Simulation summary

AgCu₉ (space group P4/mmm, No. 123) by PBEsol → elastic constant C33 191.3 GPa, elastic constant C44 78.02 GPa, Poisson's ratio (Hill average) 0.347, longitudinal speed of sound in a polycrystal 4.962 km/s, transverse speed of sound in a polycrystal 2.401 km/s, elastic Debye temperature 351.9 K
Y₃Au₂Ga (space group P4/mmm, No. 123) by PBEsol → elastic constant C33 119.2 GPa, elastic constant C44 40.81 GPa, Poisson's ratio (Hill average) 0.322, longitudinal speed of sound in a polycrystal 3.834 km/s, transverse speed of sound in a polycrystal 1.966 km/s, elastic Debye temperature 233.0 K
ZrPtGe (space group P6₃mc, No. 186) by PBEsol → elastic constant C33 200.9 GPa, elastic constant C44 74.03 GPa, Poisson's ratio (Hill average) 0.310, longitudinal speed of sound in a polycrystal 4.661 km/s, transverse speed of sound in a polycrystal 2.444 km/s, elastic Debye temperature 313.4 K
SrTaNO₂ (space group I4cm, No. 108) by PBEsol → elastic constant C33 217.3 GPa, elastic constant C44 109.6 GPa, highest zone-centre vibration of the computed cell 914.6 cm⁻¹, Poisson's ratio (Hill average) 0.224, longitudinal speed of sound in a polycrystal 6.056 km/s, transverse speed of sound in a polycrystal 3.613 km/s
Sc₄AlN₃ (space group P6₃/mmc, No. 194) by HSE12s → elastic constant C33 312.9 GPa, elastic constant C44 109.9 GPa, Poisson's ratio (Hill average) 0.191
Ti₅Rh₄Pd (space group P4/mmm, No. 123) by PBEsol → elastic constant C33 260.5 GPa, elastic constant C44 56.48 GPa, Poisson's ratio (Hill average) 0.381, longitudinal speed of sound in a polycrystal 5.576 km/s, transverse speed of sound in a polycrystal 2.445 km/s, elastic Debye temperature 336.4 K
RuCoCu2Al6 (space group P3m1) by PBEsol → elastic constant C33 287.3 GPa, elastic constant C44 77.01 GPa, Poisson's ratio (Hill average) 0.254, longitudinal speed of sound in a polycrystal 6.790 km/s, transverse speed of sound in a polycrystal 3.900 km/s, elastic Debye temperature 529.6 K
Co3Ga2Al2 (space group R-3m) by PBEsol → elastic constant C33 303.5 GPa, elastic constant C44 52.77 GPa, Poisson's ratio (Hill average) 0.297, longitudinal speed of sound in a polycrystal 6.135 km/s, transverse speed of sound in a polycrystal 3.298 km/s, elastic Debye temperature 470.9 K
Na₂AgAsS₄ (space group I4̄, No. 82) by PBEsol → elastic constant C33 31.19 GPa, elastic constant C44 10.61 GPa, Poisson's ratio (Hill average) 0.351, longitudinal speed of sound in a polycrystal 3.714 km/s, transverse speed of sound in a polycrystal 1.777 km/s, elastic Debye temperature 210.3 K
PtNi2Si4 (space group R-3m) by PBEsol → elastic constant C33 388.4 GPa, elastic constant C44 86.80 GPa, Poisson's ratio (Hill average) 0.330, longitudinal speed of sound in a polycrystal 6.040 km/s, transverse speed of sound in a polycrystal 3.046 km/s, elastic Debye temperature 427.0 K
MgCdTe₂ (space group I4̄2d, No. 122) by HSE06 → elastic constant C33 50.11 GPa, elastic constant C44 19.44 GPa, Poisson's ratio (Hill average) 0.336, longitudinal speed of sound in a polycrystal 3.475 km/s, transverse speed of sound in a polycrystal 1.726 km/s, elastic Debye temperature 177.1 K
Mg₃La₃Ir₂Au (space group P6̄2m, No. 189) by PBEsol → elastic constant C33 109.8 GPa, elastic constant C44 39.88 GPa, Poisson's ratio (Hill average) 0.339, longitudinal speed of sound in a polycrystal 3.683 km/s, transverse speed of sound in a polycrystal 1.817 km/s, elastic Debye temperature 215.2 K
V7Ru (space group I4/mmm) by PBEsol → elastic constant C33 337.3 GPa, elastic constant C44 38.22 GPa, Poisson's ratio (Hill average) 0.380, longitudinal speed of sound in a polycrystal 6.338 km/s, transverse speed of sound in a polycrystal 2.789 km/s, elastic Debye temperature 399.8 K
Hf4AuZnN2 (space group P-6m2) by PBEsol → elastic constant C33 284.6 GPa, elastic constant C44 67.17 GPa, Poisson's ratio (Hill average) 0.293, longitudinal speed of sound in a polycrystal 4.531 km/s, transverse speed of sound in a polycrystal 2.453 km/s, elastic Debye temperature 327.6 K
Ti₈Al₂CN₅ (space group P3̄m1, No. 164) by PBEsol → elastic constant C33 378.5 GPa, elastic constant C44 162.8 GPa, Poisson's ratio (Hill average) 0.198
AgO (space group P42/mmc) by HSE06 → elastic constant C33 219.5 GPa, elastic constant C44 5.88 GPa, Poisson's ratio (Hill average) 0.467